Calculated properties

Task: estimate the r2SCAN meta-GGA result for Co2Au3Al3 (space group P4/mmm, No. 123).
Answer: average volume per atom 14.1 A^3/atom

Q: What does r2SCAN meta-GGA give for the (1 1 1) surface of RbCuSi2 (space group Fd-3m, No. 227)?
A: The surface formation energy is 0.63 J/m2.

Task: estimate the r2SCAN meta-GGA result for W2Mn4Si5 (space group Ibam).
Answer: average volume per atom 12.6 A^3/atom

Task: estimate the r2SCAN meta-GGA result for the (21-31) surface of Na2W3S4 (space group R-3, No. 148) (remark: perhaps lowered by a distortion).
Answer: surface formation energy 0.63 J/m2

Q: What does BEEF-vdW give for Tm4Ir3Pt9 (space group Pm-3m, No. 221)?
A: The average volume per atom is 17.2 A^3/atom.

Q: What does r2SCAN+rVV10 give for CsCo3Ge4 (space group R-3m, No. 166)?
A: The magnetic moment per atom is 0.00 μB per atom.

Task: estimate the HSE06 hybrid DFT result for CaMgCd2S4 (space group Pc).
Answer: magnetic moment per atom 0.00 μB per atom

Q: What does r2SCAN meta-GGA give for Ti2BN (space group Cmcm, No. 63)?
A: The density is 4.98 g/cm3, the cohesive energy per atom is 6.53 eV/atom and the electronic density of states at the Fermi level N(EF) is 0.312 per eV per atom.

Task: estimate the r2SCAN meta-GGA result for Sc2Cr3N6 (space group P63/mcm, No. 193).
Answer: highest magnetic moment on any atom 0.98 Bohr magnetons, magnetization 0.00 T, Fermi-level spin polarization magnitude 98 % and energy change from FM to the most stable non-FM ordering -22 meV per magnetic atom

Q: What does r2SCAN meta-GGA give for the (0001) surface of Ta2CSe (space group R-3m, No. 166)?
A: The work function Φ is 5.19 eV.

Q: What does r2SCAN meta-GGA give for GdAlO3 (space group R-3c, No. 167)?
A: The magnetic moment per atom is 0.00 μB per atom.

Q: What does r2SCAN meta-GGA give for LaVO4 (space group I41/a, No. 88)?
A: The area-averaged γ of the equilibrium crystal shape (ECS) is 0.84 J/m2, the proportion of the equilibrium particle surface occupied by the dominant facet type is 46 %, the equilibrium morphology flatness is 1.2, the Wulff shape elongation is 1, the degree of sphericity of the equilibrium crystal habit is 0.94 and the formation energy of a 5-nanometer particle is -3.178 eV/atom.

Task: estimate the r2SCAN meta-GGA result for MgCdS2 (space group Pna21, No. 33).
Answer: magnetic moment per atom 0.00 μB per atom

Q: What does r2SCAN meta-GGA give for MgPt3B2 (space group P6222)?
A: The average volume per atom is 13.0 A^3/atom.

Q: What does r2SCAN+rVV10 give for RaAg2GeS4 (space group P3121, No. 152)?
A: The compression modulus is 51 GPa.

Q: What does HSE06 hybrid DFT give for NaInSe2 (space group I-42d)?
A: The theoretical E_gap is 2.38 eV.

Q: What does HSE06 hybrid DFT give for CuHg2AlTe4 (space group Pmn21, No. 31)?
A: The theoretical E_gap is 1.01 eV.

Task: estimate the r2SCAN meta-GGA result for the (0 0 1) surface of Pd2IrTe3 (space group Pnma, No. 62) (remark: perhaps lowered by a distortion).
Answer: surface formation energy 0.51 J/m2

Q: What does r2SCAN meta-GGA give for Mn3P (space group I-4, No. 82) (remark: the magnetic order is undecided)?
A: The magnetic moment per atom is 0.00 μB per atom.

Q: What does r2SCAN+U give for CuNiP2O7 (space group C2)?
A: The theoretical minimum direct band gap is 1.95 eV.

Task: estimate the HSE06 hybrid DFT result for Be2InAsTe2 (space group Cmc21, No. 36).
Answer: theoretical minimum direct band gap 2.53 eV and theoretical band-gap energy (incl. SOC) 1.88 eV

Q: What does r2SCAN meta-GGA give for Zr9O2N4 (space group P-3c1)?
A: The heat of formation is -1.83 eV/atom.

Q: What does r2SCAN meta-GGA give for the (010) surface of Ac2Mo3O12 (space group C2/c)?
A: The surface formation energy is 0.49 J/m2.

Q: What does r2SCAN meta-GGA give for ZnAl (space group R-3m, No. 166)?
A: The density is 5.03 g/cm3, the formation energy with respect to competing phases is 24 meV atom⁻¹, the cohesive energy per atom is 2.51 eV/atom and the electronic density of states at the Fermi level N(EF) is 0.29 per eV per atom.